Computed values

Q: What does HSE06 give for La6IrTe2 (P-62m)?
A: The DOS within ~0.4 eV of EF is 0.779 states/eV per atom, the Hill-averaged shear modulus GH is 27.33 GPa, the E_VRH is 69.76 GPa, the single-crystal elastic constant C11 is 83.74 GPa, the single-crystal elastic constant C12 is 41.29 GPa and the single-crystal elastic constant C13 is 31.12 GPa.

Task: estimate the PBEsol result for HfZr2TiN4 (P3m1).
Answer: DOS within ~0.4 eV of EF 0.286 states/eV per atom

Task: estimate the BEEF-vdW result for ScCo2 (Fd-3m).
Answer: DOS within ~0.4 eV of EF 1.149 states/eV per atom, spin polarization P close to the Fermi level -47.31 % and maximum spin magnetic moment on a single atom 1.171 μB

Q: What does r²SCAN+rVV10 give for Hf3Rh4In (R-3m)?
A: The DOS within ~0.4 eV of EF is 0.654 states/eV per atom.

Task: estimate the HLE17 result for Ta3W2Mo (Cmmm).
Answer: DOS within ~0.4 eV of EF 0.734 states/eV per atom

Q: What does PBEsol give for Mg8SbAs3N2 (Amm2)?
A: The DOS within ~0.4 eV of EF is 0.434 states/eV per atom and the alloy formation enthalpy from the I4/mmm parent compounds Mg4Sb2N and Mg4As2N is 12.09 meV atom⁻¹.

Task: estimate the HSE06 result for silver at the nickel position (Ag_Ni) (site 5 of 5) in Co2Pd7Ni5 (P3m1) (20% Ag-doped) (remark: doubtful: the cell isn't fully relaxed).
Answer: DOS within ~0.4 eV of EF 0.437 states/eV per atom, spin polarization P close to the Fermi level -42.81 %, total spin magnetic moment of the cell 10.99 μB and maximum spin magnetic moment on a single atom 2.443 μB

Q: What does PBEsol give for a neutral cobalt-on-tantalum antisite (Co_Ta) (site 2 of 2) in ordered Ta0.75Nb0.25Co3 (P-6m2) (48-atom simulation cell)?
A: The DOS within ~0.4 eV of EF is 1.172 states/eV per atom, the spin polarization P close to the Fermi level is 2.20 % and the maximum spin magnetic moment on a single atom is 1.179 μB.

Q: What does optPBE-vdW give for NbCu2Zn3 (P4/mmm)?
A: The DOS within ~0.4 eV of EF is 0.368 states/eV per atom.

Task: estimate the r²SCAN result for CaPt2In (P63/mmc).
Answer: DOS within ~0.4 eV of EF 0.385 states/eV per atom

Task: estimate the PBEsol result for a neutral zirconium-on-nickel antisite (Zr_Ni) in ZrNi4Ga (F-43m) (24-atom simulation cell).
Answer: DOS within ~0.4 eV of EF 0.706 states/eV per atom

Task: estimate the HSE06 result for copper at the magnesium position (Cu_Mg) in Sr4Mg3 (Cmmm) (1 of 12 replaced).
Answer: DOS within ~0.4 eV of EF 0.851 states/eV per atom